DFT results

| formula | case | functional | remark | energy barrier for migration along [-101] of the pair formed by Mg on a Cu site and a Cu vacancy [eV] | energy barrier for migration along [1-21] of the pair formed by Mg on a Cu site and a Cu vacancy [eV] |
|---|---|---|---|---|---|
| Mg diffusion along the coincidence interface of Cu(111) with bcc Ta(110) | 14:10 surface unit cells, twist angle 10.2°, in-plane strain in Ta of 3.1% and -2.7% | PBEsol | the same calculation in r2SCAN missed its lab check; an idealized interface | 1.31 | 1.31 |